* BaCo(SO₄)₂ [C2/m]: r2SCAN+U (remark: without LO-TO splitting) top optical phonon 1220 cm-1
* NaCl-type LuTe: GGA-PBEsol energy of formation -1.11 eV/atom
* PbBiCuTeSe₂ [Pnma]: HSE volume 27.3 Å³/atom
* MgCoRhS4 [Imma], (110) surface, no spin: r²SCAN (remark: may be polar) surface energy 0.97 J/m2